| formula | space group | system | functional | remark | electron-phonon coupling constant λ | electrons' mean free path at 300 K [nm] | experimental value |
|---|---|---|---|---|---|---|---|
| Y-Ir-Cu compound Y2Ir2Cu | Immm, No. 71 | fixed Y2Ir2Ag cell | GGA-PBEsol | - | 0.486 | 5.848 | - |
| Mo-Rh-Cu compound MoRhCu4 | F-43m, No. 216 | - | r²SCAN | - | 0.951 | 1.562 | - |
| hafnium tungsten zirconium silicide (HfW2ZrSi4) | Pm, No. 6 | - | r²SCAN | doubtful | 0.148 | 15.70 | - |
| 3C-Ag | - | +0.75% isotropic strain within the (110) plane | r²SCAN | - | 0.146 | 47.78 | unstrained Ag (Fm-3m): electron–phonon coupling constant = 0.1 (empirical, from tunnelling, Tc and specific heat) |